Calculated properties

TiSiC₂ [P3m1, trigonal], -1.6% strain applied along the [11̄00] axis | r2SCAN (remark: doubtful: it includes the strain energy of another functional's geometry) | energy difference ΔE with respect to the unstrained lattice: 1.803 meV atom⁻¹
TlAsS₂ [R3̄m, rhombohedral] | r2SCANh | computed E_gap: 0.78 eV [observed: TlAsS2 (lorandite, P21/c): band gap 1.8 eV]
SbSe [P6₃/mmc, hexagonal] | revPBE (remark: doubtful) | density of states within about 0.2 eV of the Fermi energy: 0.493 states/eV per atom | avg. Fermi velocity vF: 7.476 10⁵ m/s
Mo₃TaS₈ [Pmm2, orthorhombic], -1.6% strain applied along the [001] axis | PBE | computed E_gap: 0.00 eV